Simulation summary

[r2SCAN] Si3CGe2 (P3m1), neutral C interstitial, 24-atom cell: DOS within ~0.4 eV of EF = 0.228 states/eV per atom
[PBE] ruthenium aluminide (RuAl) (P4/mmm, No. 123), under -2.4% of biaxial strain in the (001) plane: DOS within ~0.4 eV of EF = 0.705 states/eV per atom
[r2SCAN] cubic perovskite BaMoO3 (Pm-3m), N substituting for O, 8.33% N: DOS within ~0.4 eV of EF = 0.349 states/eV per atom
[SCAN] TaWS₄ (P-6m2, No. 187): DOS within ~0.4 eV of EF = 0.336 states/eV per atom
[revPBE] MoVS₂Se₂ (P-6m2, No. 187), neutral antisite sulfur on the molybdenum sublattice (S_Mo), 24-atom cell: DOS within ~0.4 eV of EF = 0.346 states/eV per atom, spin polarization around the Fermi energy = -7.87 %, total magnetization of the cell = 3.784 μB, largest local spin magnetic moment μ_spin = 0.981 μB
[PBEsol] Rb₂Cd₈As₃P₃ (P2/m, No. 10) (remark: doubtful): DOS within ~0.4 eV of EF = 0.066 states/eV per atom
[rev-vdW-DF2] Ta₂Te₂SeS (P3m1, No. 156): DOS within ~0.4 eV of EF = 0.584 states/eV per atom, Ta₂Se₃S–Ta₂Te₃S mixing energy (P3m1 endmembers as reference) = 5.595 meV atom⁻¹
[vdW-DF-cx] WGeSi (Amm2), Ga substituting for Ge (next to 5 Ge and 5 W), 1 in 8: DOS within ~0.4 eV of EF = 0.217 states/eV per atom
[PBE+D3(BJ)] TaW3S4Se4 (P3m1), Al substituting for W (site 1 of 3), 1 in 9: DOS within ~0.4 eV of EF = 0.335 states/eV per atom
[PBE] hcp Mg (P63/mmc), neutral Mg vacancy, 36-atom cell: DOS within ~0.4 eV of EF = 0.414 states/eV per atom
[PBE] WReO₆ (P4/mmm, No. 123), vanadium substituting for tungsten, 1 in 4: DOS within ~0.4 eV of EF = 0.146 states/eV per atom
[PBE] Nb2WMo (P2/m): DOS within ~0.4 eV of EF = 0.693 states/eV per atom